When As substituting for Ge (next to 3 In) in Ba3In2Ge4 (C2/m) (1 in 12) is calculated with DFT (r2SCAN), the lattice constant a is 13.35 Å, the lattice constant b is 4.473 Å, the lattice constant c is 9.445 Å, the mean distance from the doped site to its 3 nearest neighbours is 2.884 Å and the change in volume per atom is -0.045 %.
When the (110) face of orthorhombic Ga2 Mg3 Pd3 (No. 63) (t_film = 7.7 Å) is calculated with DFT (r2SCAN), the work function is 3.89 eV.